Task: estimate the PBE result for a sheet of AlGaTeSe (remark: doubtful).
Answer: ionization energy 5.28 eV